Calculated properties

[PBEsol ΔSCF on r²SCAN geometries] IGZO (InGaZnO4) (P2/m), V_In, Ga and Zn ordered in rows, charge -3, on the In site with 6 O at 2.15 to 2.21 Å, atom: Zn with 5 O at 1.88 to 2.39 Å, 3.5 Å from the defect (remark: such values missed their lab check, which had only other elements): core-level Zn 2p binding-energy shift (relative to the perfect crystal) = -0.89 eV